Computed values

* amorphous SiO$_{2}$ surface with an OH density of 4.1 nm⁻², reaction O-H* + HfCl4 → O-HfCl3* + HCl at a full inhibitor layer of acetic acid (bound by AcOH + OH* → C2H3O2* + H2O; 3.4 per nm²), at a gas pressure of 10 Pa, in a 1.45 nm² simulation cell: transition-state theory on r²SCAN+rVV10 (remark: not checked against measurements; one patch of a glass that a learned potential made; the slab has a lower form; with estimated vibrations) E$_{a}$(from adsorbed state, 250 °C) in the Arrhenius rate law 1.18 eV, log10 A (s⁻¹), reaction from the adsorbed state, 250 °C 13.1, decadic logarithm of the rate coefficient in s⁻¹ for reaction out of the adsorbed state at 250 °C 1.8, log10 of the reactive sticking probability at 250 °C -2.9